## substitutional Fe on the Ti site at the 180° domain wall lying in the (100) plane of tetragonal PbTiO3, pseudomorphic to SrTiO3, q = -1, defect coordinates (0.5, 0.5, 0.5) referred to the non-polar parent structure, defect coverage of one per 65 Å² of wall, planar wall displacement
LDA on r2SCAN+rVV10 geometries results
remark: not checked against measurements; may not be converged with the cell's length
barrier for the same area of wall without the defect: 0.360 eV

## amorphous SiO2 with 4.1 OH per nm², bis(ethylcyclopentadienyl)ruthenium adsorbed on a full inhibitor layer of tris(dimethylamino)(methyl)silane (bound by SiMe(NMe2)3 + H* → SiC5H15N2* + C2H7N; 1.4 per nm²), 1.45 nm² cell
ωB97M-V//r2SCAN+rVV10 results
remark: not checked against measurements; one patch of a glass that a learned potential made; the slab has a lower form
molecular adsorption energy (negative if bound): -1.02 eV

## wurtzite GaN with 4.17% Nd on the cation sublattice, σ = 0, monodomain, single SQS configuration, Ga46Nd2N48
r2SCAN+rVV10 results
clamped-ion piezoelectric constant e33: -0.89 C/m²
internal-strain part of the piezoelectric constant e33: 1.74 C/m²
clamped-ion elastic constant C33: 441 GPa

## IGZO (P2/m), Al_Ga-Zn_Ga complex, Ga and Zn ordered in rows, charge -1, atom: Zn with 5 O at 1.98 to 2.37 Å, part of the defect
r2SCAN ΔSCF results
remark: such values missed their lab check, which had only other elements
core-level Zn 2p binding-energy shift (relative to the perfect crystal): -0.52 eV
initial-state part of the Zn 2p shift (relative to the perfect crystal): -0.52 eV
final-state (screening) part of the Zn 2p shift (relative to the perfect crystal): 0.00 eV

## CsCl-type AlSc
PBEsol results
remark: not checked against measurements
product ρλ of resistivity and mean free path (constant mean free path): 19.9 ×10⁻¹⁶ Ω m²

## bare W(110), reaction Mo(NMe2)4 → Mo(NMe2)3* + NMe2* (Mo(NMe2)4 = tetrakis(dimethylamido)molybdenum) at a full inhibitor layer of bis(dimethylamino)dimethylsilane (bound by SiMe2(NMe2)2 → SiC4H12N* + C2H6N*; 1.3 per nm²), less one molecule per cell,, 1.48 nm² cell
r2SCAN+rVV10 results
remark: the inhibitors move aside, over an unknown barrier
reacting Mo-N distance at the transition state: 2.82 Å
reacting Mo-W distance at the transition state: 2.74 Å
reacting N-W distance at the transition state: 2.12 Å

## gaseous (CH3)3CCO2
ωB97M-V//ωB97X-D3(BJ) results
remark: not checked against measurements
adiabatic ionization energy (the cation is in loosely held pieces): 5.56 eV

## reaction Rh(acac)(cod)* → Rh(CH3C(O)CHC(CH2)O)(cod)* + H* on Rh(111) precovered with 0.6 acac per nm², 1.57 nm² cell, acac: acetylacetonate, cod: 1,5-cyclooctadiene
r2SCAN+rVV10//rev-vdW-DF2 results
remark: the same calculation in rev-vdW-DF2 missed its lab check on clean surfaces' barriers; any barrier to entering the layer is left out; the slab's lower magnetic state isn't used
energy of the transition state relative to the gas-phase reactant: -2.96 eV

## gas-phase reaction AlEt2Cl + H2O → AlEt2(OH) + HCl
transition-state theory on ωB97M(2)//ωB97M-V results
remark: not checked against measurements; the saddle lies below the separated products; the reactants first form a complex; the barrier from the reactants' complex may be much higher
log10 of the rate per molecule in s⁻¹ under 100 Pa of the co-reactant (200 °C): 2.1
log10 of the rate per molecule in s⁻¹ under 100 Pa of the co-reactant (300 °C): 2.2
log10 of the rate per molecule in s⁻¹ under 100 Pa of the co-reactant (400 °C): 2.3

## gas-phase reaction VO(OtBu)3 → VO(OtBu)2 + OtBu
a collision-limit estimate on r2SCAN-D4//PBE0-D3(BJ) results
remark: not checked against measurements
log10 of an upper bound on the high-pressure rate constant in s⁻¹ (200 °C): -20.0
log10 of an upper bound on the high-pressure rate constant in s⁻¹ (300 °C): -12.6
log10 of an upper bound on the high-pressure rate constant in s⁻¹ (400 °C): -7.4

## periclase (magnesium oxide), Mn_Mg, +2 charge state with 3 unpaired e⁻, excluding scattering by free carriers
PBEsol (partly with r2SCAN force constants) + T-matrix and Boltzmann transport results
remark: the same calculation in r2SCAN missed its lab check on dopants that give free carriers; the defect's scattering is probably a little low; leaves out scattering by the defect's spin or reorientation
threshold defect concentration (lowering the lattice thermal conductivity at 300 K by 10%): 4.4e+19 cm⁻³
threshold defect concentration (lowering the lattice thermal conductivity at 300 K by 50%): 7.8e+20 cm⁻³

## the gas-phase dissociation BMe2(NH2) → BMe2 + NH2
CCSD(T)//ωB97X-D3(BJ) results
remark: not checked against measurements
bond dissociation energy at 0 K: 5.81 eV

## krypton–tantalum neutral-atom pair in isolation, different orbitals for different spins, lowest state found
scalar-relativistic ωB97M-V results
remark: unlike r2SCAN's
net number of unpaired spins (2.2 Å apart): 3
net number of unpaired spins (2.4 Å apart): 3

## carbon (Fd-3m), O_C-V_C complex, charge -2, spin 1, about Cs symmetry, nucleus: C with 4 C at 1.54 to 1.55 Å, 2.43 Å from the atom with the most spin, mean of 2 alike
PBEsol on HSE06 geometries results
isotropic ¹³C hyperfine coupling a: 14.8 MHz
axial ¹³C hyperfine coupling b (A∥ = a + 2b): 1.80 MHz
net spin on the atom (in its Voronoi cell): 0.029 electrons

## the aqueous equilibrium [In(C5H7O2)(H2O)4]²⁺ ⇌ [In(C5H7O2)(OH)(H2O)3]⁺ + H⁺, ligand, in any protonation state: acetylacetonate
r2SCAN-D4/SMD//B3LYP-D4 with no outer waters and a literature proton hydration energy results
remark: the same calculation in ωB97M-V/SMD missed its lab check; the method's mean absolute error on like measurements is 4.0 log units; a structure keeps a stray imaginary mode
pKa at 25 °C: 1.2

## amorphous Ta2O5 surface with an OH density of 4.7 nm⁻², reaction Ru(acac)2(CO)2 → Ru(acac)(CO)2* + acac* (Ru(acac)2(CO)2 = bis(acetylacetonato)dicarbonylruthenium), A = 1.27 nm², P = 10 Pa
transition-state theory on r2SCAN+rVV10 results
remark: this method missed its lab check on sticking probabilities; crowded by its periodic images; from a constrained structure, not a true saddle; one patch of a glass that a learned potential made; the product can fall back, so it assumes a further step that takes 1 s; the slab has a lower form; with estimated vibrations
log10 of the net rate per site in s⁻¹, ignoring competing reactions (150 °C): -15.4
log10 of the net rate per site in s⁻¹, ignoring competing reactions (250 °C): -13.9
log10 of the net rate per site in s⁻¹, ignoring competing reactions (350 °C): -14.4
log10 of the net rate per site in s⁻¹, ignoring competing reactions (450 °C): -14.7

## reaction Mo(acac)* + O* → Mo(CH3C(O)CHC(CH2)O)* + OH* on Mo(111), acac: acetylacetonate
optB88-vdW//rev-vdW-DF2 results
remark: the same calculation in rev-vdW-DF2 missed its lab check
activation barrier from the separately adsorbed reactants: 0.82 eV

## O vacancy capturing one H in amorphous In-Ga-O (In:Ga = 1:1), averaged over sites
HSE06 (relaxed in HSE06) results
remark: a learned potential made the glass; not checked against measurements; leaves out levels buried in the valence band, so may be too shallow; some of its traps are shallow in r2SCAN, and may ionise in a larger cell
filled Kohn-Sham defect level relative to the conduction band minimum (charge -1): -1.12 eV

## reaction Ta(N(CH3)2)2* → Ta(N(CH3)2)* + N(CH3)2* on Si-terminated TaSi2(10-12)
RPBE//rev-vdW-DF2 results
activation barrier from the adsorbed reactant: 0.54 eV

## vapor-phase elimination of atomic F from TeHF to give TeH
PBE0-D3(BJ)//ωB97X-D3(BJ) results
remark: not checked against measurements
bond dissociation energy at 0 K: 3.28 eV

## the gas-phase dissociative ionization e⁻ + AlH(nBu) → AlH⁺ + nBu + 2 e⁻
CCSD(T)//ωB97X-D3(BJ) results
remark: not checked against measurements
thermochemical threshold energy at 0 K: 10.03 eV

## cubic indium phosphide (F-43m), Be_In-H_i complex, charge 0, C3v symmetry, local vibrational mode: the highest of 7 found about its light atoms, mainly a stretch of P-H
HSE06 at r2SCAN's lattice results
remark: further local modes may be missing
harmonic wavenumber (64-site cell, one k-point): 2378 cm-1

## twofold-coordinated N with a dangling bond (bonded to two Si) near the Si4O5N2/Si(001) interface, 3.7 Å into the amorphous Si4O5N2 from interface 2, total charge 0, reaction: N-H + H′2 → N-H′ + HH′
r2SCAN results
remark: one path at one site in one model; only H's modes are counted; not checked against measurements
zero-point correction to the forward barrier (with hydrogen): -0.039 eV
zero-point correction to the forward barrier (with deuterium): -0.028 eV
zero-point correction to the reverse barrier (with hydrogen): -0.077 eV
zero-point correction to the reverse barrier (with deuterium): -0.055 eV
zero-point correction to the reaction energy (with hydrogen): 0.038 eV
zero-point correction to the reaction energy (with deuterium): 0.027 eV

## amorphous Si40C44H60 (SiC:H, [H] = 42 at.%), reaction Si-C + H2 → Si-H + H-C of one molecule with one Si-C bond, at one 1.97 Å bond picked for a low transition state, with the attacked Si bonded to 3 C and 1 Si, and the leaving C to 2 H and 2 Si at angles of 103°, 110° and 130° to the bond
PBE0-D3(BJ) on r2SCAN+rVV10 geometries results
remark: barely checked against measurements; the glass is a bond-switching model; other bonds change too; probably about 0.2 eV too low, to judge by coupled cluster on molecules
transition-state energy (relative to the free gas and the empty glass): 1.79 eV
activation barrier (from the molecule's lowest state beside the bond): 1.20 eV